We ran HSE06 ΔSCF on r2SCAN+rVV10 geometries on a surface Ga atom (bonded to 3 O, and to C of the adsorbate; 1.2 Å below the adsorbate-free surface's top heavy atom) beside intact adsorbed CF2 on bare a-InGaZnO$_{4}$ (adsorption density 0.86 nm⁻²) (remark: its lab check passed, but had no case like this; one small patch, and a learned potential made the glass; at best metastable, as a reacted form is lower; a bond of the surface opens) and found that its Ga 2p3/2 binding energy shift relative to the substrate peak is 0.31 eV.